Calculated properties

Formula & Space group & System & Functional & Remark & Result \\
\hline
α-Al2O3 & R-3c & Si on Al's site & PBE0 & some electrons of Si_Al(-2) may be the host's own & E(2−/1−) - E$_{VBM}$ 8.12 eV \\
C$_{22}$H$_{18}$CuN$_{10}$O$_{14}$S$_{4}$ (001) surface & P-1 & terminated by O (out of OH), with H, N, O (out of ON), O, half a plane of C, C, N (out of NH), half a plane of C, O, CO, ONH, CO (out of COH) and C beneath, from the bulk band edges & HSE06 & - & ionization energy 7.39 eV \\
Ba$_{2}$Mg$_{3}$F$_{10}$ & C2/m & Mg self-interstitial & HSE06 & further charges may be stable & E(1+/2+) - E$_{VBM}$ 8.33 eV; E$_{CBM}$ - E(1+/2+) 1.16 eV; E(0/1+) - E$_{VBM}$ 8.50 eV; E$_{CBM}$ - E(0/1+) 0.98 eV \\
ordered Mg$_{0.25}$Cd$_{0.25}$Zn$_{0.5}$Se & I-42m & Cr on the Mg site & r²SCAN+rVV10 with HSE06 band edges & - & number of unpaired electrons in the +2 charge state 2; number of unpaired electrons in the +1 charge state 3; number of unpaired electrons in the 0 charge state 4; number of unpaired electrons in the -1 charge state 5 \\
Pr$_{3}$AsS$_{5}$Cl$_{2}$ & Cc & - & r²SCAN & - & volume 24.7 A^3/atom \\
Zr3NbC4 & R-3m & (01-12) surface, ending in half a plane of C over half a plane of Zr, half a plane of C and ZrNb & r²SCAN & - & surface formation energy 2.90 J m⁻² \\
strontium gallate (SrGa$_{2}$O$_{4}$) & P2$_{1}$/c & (001) face, terminated by 3 O, with O beneath & r²SCAN & - & computed surface electronic gap 2.69 eV \\
BaPd(PO$_{4}$)$_{2}$ & C2/m & F on the O site, site 4i at 0.32 0 0.88 & r²SCAN with HSE06 band edges & further charges may be stable & E(0/1+) - E$_{VBM}$ 1.55 eV; E$_{CBM}$ - E(0/1+) 1.05 eV \\